DFT results

## SrPd3Si (C2/m, No. 12)
OFR2 results
density of states within about 0.4 eV of the Fermi energy: 0.403 states/eV per atom

## NpOSe (P4/nmm, No. 129)
DFT-PBEsol results
remark: doubtful
density of states within about 0.4 eV of the Fermi energy: 1.670 states/eV per atom
spin polarization P close to the Fermi level: 98.56 %

## Mn6Co5Ni (Immm, No. 71)
DFT-r2SCAN results
lattice parameter a: 4.037 Å
lattice parameter b: 5.710 Å
c: 12.10 Å

## Pb7S4Se3 (C2/m, No. 12), Cl dopant on a Se site (site 2 of 2), substitution level 1/9
DFT-HSE06 results
remark: doubtful: the k-mesh, or the interpolation on it, may be too coarse
calculated widest band gap in the vicinity of the Fermi level: 0.731 eV

## CaLa2SnN (P2/m, No. 10), S dopant on a N site, substitution level 1/6
DFT-HSE06 results
ΔE_sub: -0.43 eV

## HfPtSi2 (Pmn21)
PET-OMat-S (machine-learned potential) results
frequency of the lowest Γ-point optical mode (negative values denote imaginary frequencies): 73.11 cm-1

## Ru2RhCoAl4 (R3m, No. 160)
DFT-PBEsol results
lattice parameter a: 4.159 Å
c: 20.38 Å
mass per unit volume: 7.700 g/cc
mean nearest-neighbour distance: 2.508 Å
shortest interatomic distance: 2.476 Å

## Li5CrCl8 (Cmmm, No. 65), neutral Cl vacancy (next to 5 Li), 28-atom cell, chemical potentials of the pure elements
DFT-r2SCAN results
E_f: 2.96 eV

## Ba2Cu2HfS5 (010) surface (C2/m, No. 12), t_film = 7.8 Å
DFT-PBEsol results
γ_surf: 0.56 J/m2

## ErFe2Si2 (I4/mmm)
HSE12s results
density of states within about 0.4 eV of the Fermi energy: 0.359 states/eV per atom
spin polarization P close to the Fermi level: -25.63 %
largest single-site spin moment (m_max): 3.018 μ_B

## Nb2Pt2S7Br (Cm, No. 8), two dopants in close proximity
HISS results
remark: doubtful: it includes the strain energy of another functional's geometry
defect–defect interaction energy (negative if attractive): 1.464 eV

## TaNi2S3 (P2_1/m, No. 11), 2D sheet, 2 ML
r2SCAN+D3(BJ) results
density of states within about 0.2 eV of the Fermi energy: 0.650 states/eV per atom